DFT results

the reaction CH3CH(CH3)OH* → CH3C(CH3)OH* + H* on Mo(110) precovered with 8.0 Cl per nm² (1.12 nm² cell) was studied in optB88-vdW//rev-vdW-DF2 (remark: the same calculation in rev-vdW-DF2 missed its lab check on clean surfaces' barriers; the layer rearranges into a higher form than its reference, and a lower one may exist; the barrier may be too low, as DFT didn't follow the whole path), where its activation barrier relative to the adsorbed reactant equals 1.54 eV and its transition-state energy referenced to the vapor-phase reactant equals 0.92 eV.

the surface reaction Ta(CH3OH)(CH3O)4N* → Ta(CH3O)4N* + CH3OH* on the N termination of ε-phase TaN(10-11) was studied in RPBE//rev-vdW-DF2 (remark: the barrier may be far too high, as the path may not begin at the reactant's lowest pose), where its activation barrier relative to the adsorbed reactant equals 0.03 eV.

Within rev-vdW-DF2, Cu(CH3N(CH3)CH2C(CH3)O)(ads) → Cu(ads) + CH3N(CH3)CH2C(CH3)O(ads) on η2-CuAl(001) (mixed Al/Cu termination, cell axes ordered b < c < a) (remark: this method missed its lab check; the saddle has no imaginary mode on a rigid slab) is found to have an activation barrier relative to the adsorbed reactant of 0.62 eV.

the reaction CHCHCHCHC* → CHCHC* + C2H2* on Si-terminated ZrSi2(021) (axes c < a < b) was studied in r2SCAN+rVV10//rev-vdW-DF2 (remark: the same calculation in rev-vdW-DF2 missed its lab check), where its activation barrier relative to the adsorbed reactant equals 0.74 eV.

the reaction Ni(PF3)3* → Ni(PF3)2* + PF3* on Al-terminated NiAl(100) was studied in RPBE//rev-vdW-DF2 (remark: only an estimate, as no saddle converged), where its activation barrier relative to the adsorbed reactant equals 0.73 eV.

the conversion of adsorbed Ru(acac)2(CO)2 into adsorbed Ru(CH3C(O)CHC(CH2)O)(acac)(CO)2 plus adsorbed H on Ru(0001) covered beforehand with 7.5 O per nm² (1.59 nm² cell, acac: acetylacetonate) was studied in RPBE//rev-vdW-DF2 (remark: the reactant is unbound in this method, so this means little), where its activation barrier relative to the adsorbed reactant equals 0.21 eV.

Within r2SCAN+rVV10//rev-vdW-DF2, AlH2I(ads) → AlH2(ads) + I(ads) on Al/Cu-terminated θ-CuAl2(101) (remark: the same calculation in rev-vdW-DF2 missed its lab check; the saddle has no imaginary mode on a rigid slab; the top lies below the separated reactants or products) is found to have an activation barrier relative to the adsorbed reactant of -0.10 eV and a transition-state energy referenced to the vapor-phase reactant of -1.92 eV.

Cl loss from adsorbed CoCl2 to give CoCl* and Cl* on the Co/Si termination of CoSi(100) after preadsorption of 3.4 N(CH3)2/nm² (in-plane cell area 1.17 nm²) was studied in r2SCAN+rVV10//rev-vdW-DF2 (remark: the same calculation in rev-vdW-DF2 missed its lab check on clean surfaces' barriers; the energy of spin polarization is rev-vdW-DF2's; the slab's lower magnetic state isn't used), where its activation barrier relative to the adsorbed reactant equals 0.59 eV, its Ea of the reverse step, with the products adsorbed apart as the reference equals 1.16 eV, its transition-state energy referenced to the vapor-phase reactant equals -2.32 eV and its transition-state destabilisation relative to the clean surface, both energies referenced to the gas (positive = less stable) equals 0.36 eV.

Hf(NH3)F2* → Hf(NH2)(HF)F* on Hf/N-terminated HfN(100) was studied in RPBE//rev-vdW-DF2 (remark: the path's real top is probably higher; probably too high; only an estimate, as no saddle converged), where its activation barrier relative to the adsorbed reactant equals 2.54 eV.

the elementary step SiH3N(CH3)2* → SiH2N(CH3)2* + H* on the Pt-precovered (17.7 per nm²) Si-terminated PtSi(011) surface, axes b < a < c (in-plane cell area 1.58 nm²) was studied in RPBE//rev-vdW-DF2 (remark: an adsorbed state may be short-lived; it may split as it lands; the saddle has no imaginary mode on a rigid slab), where its activation barrier relative to the adsorbed reactant equals 0.00 eV.

Within r2SCAN+rVV10//rev-vdW-DF2, the reaction SiH3N(CH3)2* → SiH2N(CH3)2* + H* on Si-terminated MnP-type RhSi(011) (axes b < a < c) precovered with 7.6 Cl per nm² (in-plane cell area 1.58 nm²) (remark: the same calculation in rev-vdW-DF2 missed its lab check on clean surfaces' barriers; the layer rearranges into a higher form than its reference, and a lower one may exist) is found to have an activation barrier relative to the adsorbed reactant of 0.08 eV, a transition-state energy referenced to the vapor-phase reactant of -1.06 eV and a transition-state destabilisation relative to the clean surface, both energies referenced to the gas (positive = less stable) of 0.86 eV.

the reaction CH3C(O)CHC(CH2)O* → CH3CCHC(CH2)O* + O* on Ni/Si-terminated NiSi(010) (axes b < a < c) was studied in RPBE//rev-vdW-DF2, where its activation barrier relative to the adsorbed reactant equals 1.47 eV.